First-principles data

triclinic Ga4ScAl3O12 (P1) | MACE-MPA-0 (machine-learned potential) | ΔHf: -2.6 eV atom⁻¹